Computed values

trigonal Li2SnF6 (P-31m) (ε = +1% along [11-20], all other strain components zero) was studied in PW91, where its strain energy E_s equals 0.378 meV per atom and its tension-positive uniaxial stress equals 0.938 GPa.

α-CdSO4 (Pmn21) (-4.5% uniaxial strain along [001], other dimensions held) was studied in DFT (PBE), where its average nearest-neighbor distance equals 1.615 Å, its d_min(O–first shell) equals 1.482 Å and its distance from oxygen to the furthest atom in its first coordination sphere equals 1.499 Å.

Within DFT (PBE), cubic CuIn5O8 (F-43m) (uniaxially strained by +1% along [001]) is found to have a volume of 13.8 Å3/atom.

Within DFT (PBE), trigonal ordered Mg0.5Zn0.5S0.5Se0.5 (P3m1) ((0001)-plane biaxial strain: +3%) (remark: without LO-TO splitting) is found to have a highest Γ-point phonon frequency of 322 1/cm.

monoclinic Zn3In2Si3N8 (Pm) was studied in PET-OMAD-S (machine-learned potential), where its volume equals 11.6 Å3/atom.

tetragonal ordered BaZr0.5Ti0.5O3 (P4/mmm) (uniaxially strained by +2% along [110]) was studied in MACE-MPA-0 (machine-learned potential), where its volume equals 14.5 Å3/atom.

Ga4PN3 (P-43m) (at 5 GPa) was studied in DFT (PBE), where its minimum optical phonon frequency ω_min at the Γ point (imaginary modes negative) equals 147.8 1/cm.

Within DFT-LDA, tetragonal Cu2RhCoAl4 (P4/mmm) (remark: doubtful) is found to have a N(E) within ~0.2 eV of E_F of 0.454 states/eV per atom.